DFT results

DFT-r2SCAN predicts that a (102) slab of intermetallic LaRhAl6 in P4/mmm (Al termination above 2 Al) has a work function φ of 4.28 eV.